At the HISS level, LaMnSbO$_{6}$(11$\bar{2}$0) (space group #149) (10.2 Å thin film) shows a magnetic moment of 0.33 μB per atom. At the PBEsol+SOC level, TiMnAl$_{2}$(110) (space group #123) (3.9 Å thin film) shows a magnetic moment of 0.94 μB per atom. According to BEEF-vdW, FeCo$_{4}$Pt (space group #191) has a magnetic moment of 1.62 μB per atom. At the r²SCAN+rVV10 level, BaMnIn3 (space group Pm-3m) shows a magnetic moment of 0.37 μB per atom. At the HSE06 level, Hf$_{5}$MnRh$_{4}$(110) (space group #123) (4.5 Å thin film) shows a magnetic moment of 0.24 μB per atom. At the GGA-PBEsol level, Co3NiPt4 (space group I4/mmm) shows a magnetic moment of 0.98 μB per atom. According to GGA-PBEsol, FeTeO$_{3}$F(001) (space group #14) (12.3 Å thin film) (remark: not the ground state) has a magnetic moment of 0.79 μB per atom. At the HSE06 level, trivanadium tetrasulfide (V$_{3}$S$_{4}$) (space group #12) (remark: not the ground state) shows a magnetic moment of 0.30 μB per atom. According to HSE06, the (10-10) surface of ZnRhF6 (space group R-3) (7.2 Å film) has a magnetic moment of 0.12 μB per atom. At the GGA-PBEsol level, a (110) surface slab of MnFeAl$_{2}$ (~8 Å thick, outermost Fe replaced by Co) shows a magnetic moment of 0.83 μB per atom. According to PBEsol+SOC, a (100)-oriented surface of gadolinium ditelluride (GdTe$_{2}$) (space group #129) (8.8 Å thin film) has a magnetic moment of 2.32 μB per atom. According to HSE06, chromium(III) oxide chloride (CrOCl) (space group #59) has a magnetic moment of 1.00 μB per atom.